Simulation summary

Calculations on LaPd3Au2 (space group P6/mmm) with r²SCAN yield a size of the Pd NMR quadrupolar coupling C_Q of 144 MHz and a highest pure quadrupole resonance frequency of palladium of 39.2 MHz.
With r²SCAN, we obtain for Ag₂Au₃Zn₃ (space group Immm) a V/N of 16.0 A^3/atom.
Calculations on CaAu₄Zn₂Sn (space group R-3m) with r²SCAN yield an unscreened free-electron (Drude) plasma energy of 5.76 eV, a lowest principal unscreened plasma frequency of 4.06 eV, a lowest volume plasmon energy E_p of 10.51 eV, a plasmonic quality factor −ε_1/ε_2 at 633 nm of 0.70, a solar absorptance α_s (opaque) of 26 % and a luminous transmittance of a 10 nm thick film of 18 %.
Calculations on LaAs2 (space group P21/c) with r²SCAN+rVV10 yield an electron density-of-states effective mass of 1.0 mₑ, an effective DOS N_c (T = 300 K) of 2.7e+19 cm⁻³, a spacing of the two lowest CBs of 0.00 eV, an effective hole mass of 0.50 mₑ, an effective hole mass for density of states calculations of 0.80 mₑ and a VB effective density of states at 300 K of 1.8e+19 cm⁻³.
With r²SCAN, we obtain for K₄PbU₃O₁₂ (space group Im-3m) an electron density-of-states effective mass of 20 mₑ, an effective DOS N_c (T = 300 K) of 2.2e+21 cm⁻³, a spacing of the two lowest CBs of 0.00 eV, an effective hole mass of 5.2 mₑ, an effective hole mass for density of states calculations of 8.1 mₑ and a VB effective density of states at 300 K of 5.7e+20 cm⁻³.
Calculations on Al₄GeS₄ (space group Pa-3) with r²SCAN yield a conduction-band effective mass of 0.85 mₑ.
Calculations on Hf2Pd2GaBi (space group I-42d) with HSE06 yield a calculated E_g^dir of 0.49 eV, a calculated band gap with SOC of 0.49 eV and a calculated minimum vertical band gap in the presence of SOC of 0.49 eV.
With r²SCAN, we obtain for Ag₂In₂Ga (space group C2/m) a shortest Ag–Ga bond length of 2.65 Å and a shortest Ag–In bond length of 2.97 Å.